compound, case, theory, remark, quadrupole coupling C_Q of ¹⁷O [MHz]
amorphous InGaZnO4 cooled from the melt at 3 K/ps, "O atom (bonded to 1 In, 2 Ga and 1 Zn; 3.76 Å from the defect) at an O vacancy holding one H (charge -1; as H on metal; the missing O was bonded to 3 Ga; nearest metals Ga at 1.9 Å, Ga at 2.4 Å, Ga at 2.5 Å, Ga at 2.7 Å and Zn at 3.4 Å)", HSE06 on r2SCAN geometries, "such values missed their lab check; a learned potential made the glass; it may ionize in a larger cell; metals trap two of the electrons, and in HSE06 such forms are almost never as stable as charge +1", -3.01